Formula; Functional; Remark; Shortest adsorbate-to-substrate F–Ti bond distance [Å]; Shortest adsorbate-to-substrate Si–Ti bond distance [Å]; Shortest adsorbate-to-substrate I–Ti bond distance [Å]; Adsorbate F–Si bond length [Å]; Adsorbate Si–I bond length [Å]
SiFI2 adsorbed on Ti5Si3(0001) exposing both Si and Ti atoms; rev-vdW-DF2; the program warned about an electronic state; 2.37; 2.59; 2.98; 1.68; 2.56